DFT (PBEsol) run on Hf₂Fe₃Sn in P6₃/mmc, hexagonal, neutral Fe-on-Sn antisite defect, 36-atom supercell finished: DOS near EF (about ±0.4 eV) = 0.743 states/eV per atom, degree of spin polarisation around EF = -10.90 %, total magnetic moment per cell = 26.21 μB, max. atomic spin moment ms = 1.925 μB
hybrid DFT (HSE06) run on Al₂S₂Se in I4₁md, tetragonal, neutral Se vacancy, 40-atom supercell finished: average outward relaxation of the first-neighbor shell around the defect = -0.330 Å, maximum host-atom displacement = 0.388 Å
DFT (LDA) run on NiAs-type IrSn, Zr-for-Sn substitution, 6.25% Zr substitution finished: DOS near EF (about ±0.4 eV) = 0.463 states/eV per atom
N12 run on fluorite-type PtGa₂ in Fm-3m, cubic (remark: doubtful) finished: DOS near EF (about ±0.4 eV) = 0.359 states/eV per atom
r2SCAN+D3(BJ) run on Hf₅Se₆Te₄ in Cm, monoclinic, 2D sheet, 2-layer finished: electron affinity (EA) = 4.89 eV
DFT (PBEsol) run on LaSc₂In₃ in P4/mmm, tetragonal finished: DOS near EF (about ±0.2 eV) = 0.639 states/eV per atom, G_Hill = 27.26 GPa, modulus of elasticity (Hill average) = 71.76 GPa, second-order elastic constant C11 = 72.59 GPa, second-order elastic constant C12 = 60.45 GPa, second-order elastic constant C13 = 57.77 GPa
DFT (r2SCAN) run on Ba₂Pd₆AlSb in R-3m, rhombohedral, (11-20) surface plane, t_film = 13.7 Å (remark: doubtful: the cells may differ in a second way, such as a distortion that only some of them made, so their differences needn't come from the stated change) finished: electron work function = 3.92 eV
hybrid DFT (HSE06) run on BaPt₄B₄ in I4/m, tetragonal, (001) surface plane, t_film = 3.5 Å finished: DOS near EF (about ±0.2 eV) = 0.253 states/eV per atom
TPSS run on Al₅PAsSb₃ in R3m, rhombohedral, (11-20) surface plane, t_film = 8.4 Å finished: electron affinity (EA) = 4.16 eV
DFT (r2SCAN) run on Cu₄Al in C2/m, monoclinic finished: DOS near EF (about ±0.4 eV) = 0.299 states/eV per atom
DFT (r2SCAN) run on Ba2NiP in R3m (remark: doubtful: it includes the strain energy of another functional's geometry) finished: formation enthalpy = -0.70 eV atom⁻¹
sX-LDA run on Bi₂S₂Te in R3m, rhombohedral finished: calculated min. direct gap = 1.001 eV
HISS+SOC run on TiNb₂Mo₃ in Amm2, orthorhombic, (010) surface plane, t_film = 9.1 Å finished: calculated energy gap = 0.00 eV
hybrid DFT (HSE06) run on TaCo₄Al₃ in I4/mmm, tetragonal, Ga-for-Al substitution (site 2 of 2), 1 in every 12 substituted finished: DOS near EF (about ±0.4 eV) = 0.269 states/eV per atom, degree of spin polarisation around EF = -18.09 %, total magnetic moment per cell = 10.46 μB, max. atomic spin moment ms = 1.038 μB
DFT (PBEsol) run on RuNiCu2 in R3m finished: atomic volume = 11.8 Å^3/atom
PET-OMAD-S (machine-learned potential) run on Cu₆InO₈Cl in Fm-3m, cubic, neutral In self-interstitial, 32-atom simulation cell, with respect to the elemental phases finished: E_f = -0.01 eV